Calculated properties

With r2SCAN, we obtain for W2Nb2S5Se3 (space group P1, No. 1) a density of states within about 0.4 eV of the Fermi level of 0.363 states/eV per atom.
With HSE06, we obtain for the point defect Pd_Ti in cubic titanium trialuminide (1 out of 8) a density of states within about 0.4 eV of the Fermi level of 0.357 states/eV per atom.